Calculated properties

Q: What does r2SCAN+SOC give for C$_{16}$H$_{11}$NO$_2$ (P-1)?
A: The valence-band spin splitting is 0.00 meV, the valence-band spin-splitting constant is 0.00 eV Å, the conduction-band spin splitting is 0.00 meV and the k-linear conduction-band spin-splitting coefficient is 0.00 eV Å.

Q: What does r²SCAN give for the 99Ru Mössbauer parameters of Mg-V-Ru-Ir compound MgVRuIr (F-43m)?
A: The δ(Ru) relative to metallic Ru is -0.22 mm/s and the ruthenium nuclear quadrupole coupling e²Qq is 0.00 mm/s.

Task: estimate the r2SCAN+U result for lithium vanadium chloride (Li$_5$VCl$_8$) (Cmmm).
Answer: mean atomic volume 19.1 Å³/atom

Task: estimate the r²SCAN result for the Mg-Ir-Sn compound Mg$_5$Ir$_6$Sn (Cmmm).
Answer: formation energy per atom -0.38 eV per atom

Task: estimate the r²SCAN result for Ba2PdPt4Sb3 (P-4m2).
Answer: CIELAB lightness 76, redness (a*) -7, CIELAB yellow-blue coordinate b* 5 and CIELAB chroma C* 8

Task: estimate the r2SCAN shifted to the HSE06 gap result for Sr$_7$SiN$_6$ (Pbcn).
Answer: real part of the refractive index for E ∥ a at 589 nm 2.56, b-axis refractive index at 589 nm 2.54 and refractive index along the c axis at 589 nm 2.56

Task: estimate the r²SCAN result for strontium zirconium tin oxide (Sr$_2$ZrSnO$_6$) (Fm-3m).
Answer: nearest-neighbour bond length d(Sn–O) 2.04 Å, nearest-neighbour bond length d(Zr–O) 2.07 Å and nearest-neighbour bond length d(Sr–O) 2.90 Å

Task: estimate the r2SCAN+rVV10 shifted to the HSE06 gap result for K2CeCdS4 (P2/m).
Answer: 589 nm index of refraction with vibration direction nearly normal to (001) 2.31, b-axis refractive index at 589 nm 2.67 and n(589 nm) at 9° from the a axis 2.73

Q: What does r²SCAN give for V3Au2 (I4/mmm)?
A: The mean atomic volume is 15.2 Å³/atom.

Task: estimate the r²SCAN result for Y6RuIr5 (Immm).
Answer: elastic constant C$_{44}$ 58.7 GPa, elastic constant C$_{55}$ 48.4 GPa and elastic constant C$_{66}$ 58.8 GPa

Task: estimate the r²SCAN result for KPtUS3 (Cmcm).
Answer: DOS at E$_F$ 0.43 per eV per atom

Q: What does r2SCAN+rVV10 give for Zr2SiAsSe2 (P-4m2)?
A: The DOS at E$_F$ is 0.32 per eV per atom.

Q: What does r2SCAN+rVV10 give for the Ca-In-Ga-Bi compound CaInGaBi (Pmmm)?
A: The formation energy per atom is -0.39 eV per atom.

Q: What does r²SCAN give for the La-Co-Ir-Pd compound La$_6$CoIr$_2$Pd (R3)?
A: The nearest-neighbour bond length d(La–Co) is 2.76 Å, the nearest-neighbour bond length d(La–Ir) is 2.90 Å and the nearest-neighbour bond length d(La–Pd) is 2.98 Å.

Task: estimate the r2SCAN+rVV10 result for lanthanum ditelluride (Pma2).
Answer: per-atom electron population of the occupied La(5d) states 1.9, per-atom electron population of the occupied La(4f) states 0.2, occupied La 4f band center relative to the Fermi level -2.08 eV, per-atom electron population of the occupied Te(5s) states 1.7, occupied Te 5s band center relative to the Fermi level -11.39 eV and per-atom electron population of the occupied Te(5p) states 4.3

Q: What does r2SCAN shifted to the HSE06 gap give for cesium strontium tantalum oxide (CsSrTaO$_4$) (P2$_1$/m)?
A: The refractive index extrapolated to infinite wavelength is 1.69, the electronic part of the relative permittivity (ε$_{el}$) is 2.86, the n(589 nm) is 1.71, the birefringence Δn at long wavelengths is 0.058, the optical anisotropy Δn (589 nm) is 0.061 and the Abbe's number is 46.